formula & symmetry & system & theory & remark & substitution energy [eV] \\
\hline
cubic CoSbS & P2$_1$3 & N$_{S}$ center, 1-in-8 replacement & rSCAN & doubtful: it includes the strain energy of another functional's geometry & 3.4 \\
hexagonal MoSeTe & P$\bar{6}$m2 & Sb$_{Se}$ center, 1-in-8 replacement & PBE+D3(BJ) & doubtful & 1.6 \\
monoclinic V$_2$ZnO$_6$ & C2 & Ti$_{V}$ center, 1-in-8 replacement & DFT-PBE & - & 0.6 \\
trigonal MoWS$_2$Se$_2$ & P3m1 & Re$_{Mo}$ center, 1-in-4 replacement & DFT (LDA) & doubtful: it includes the strain energy of another functional's geometry & 1.9 \\
D019 Mg$_{0.25}$Cd$_{0.75}$ & - & In$_{Cd}$ center, 1-in-18 replacement & AM05 & doubtful: it includes the strain energy of another functional's geometry & 0.1 \\
hexagonal AlWZrC & P$\bar{6}$m2 & Ta$_{Zr}$ center, 1-in-8 replacement & DFT (r2SCAN) & - & 0.3 \\
orthorhombic PtHfSi$_2$ & Pmn2$_1$ & Ge$_{Si}$ center (next to 3 Hf, 4 Pt and 3 Si), 1-in-16 replacement & PET-MAD-S 1.6 (machine-learned potential) & - & 0.5 \\
trigonal NbTaN & P31m & C$_{N}$ center (site 2 of 2), 1-in-9 replacement & DFT (r2SCAN) & - & 1.2 \\
θ-Al$_2$O$_3$ & - & Si$_{Al}$ center (6-fold site), 1-in-12 replacement & vdW-DF-C09 & doubtful: it includes the strain energy of another functional's geometry & 4.5 \\
pilsenite (Bi$_4$Te$_3$) & - & Se$_{Te}$ center (3-fold site), 1-in-12 replacement & DFT (LDA) & doubtful: it includes the strain energy of another functional's geometry & -0.1 \\
Hf2CN & P-1 & Ti substituting for Hf (next to 2 C and 4 N), 1 in 16 & SevenNet-0 (machine-learned potential) & - & 0.4 \\
trigonal GeSi$_2$ & P$\bar{3}$m1 & Ga$_{Ge}$ center, 1-in-8 replacement & PET-MAD-S 1.6 (machine-learned potential) & - & 0.1 \\
trigonal ordered MoSe$_{0.5}$Te$_{1.5}$ & P3m1 & Br$_{Se}$ center, 1-in-4 replacement & DFT (LDA) & doubtful: it includes the strain energy of another functional's geometry & 0.6 \\
tetragonal InPd$_5$P & P4/mmm & As$_{P}$ center, 1-in-4 replacement & MACE-MPA-0 (machine-learned potential) & - & 0.6 \\
Cs2TiPS & P2/m & Ge substituting for P, 1 in 5 & PET-OMat-S (machine-learned potential) & - & 1.0 \\
α-CaGe$_2$ & - & In$_{Ge}$ center (site 2 of 2), 1-in-16 replacement & PET-OMat-S (machine-learned potential) & - & 0.5 \\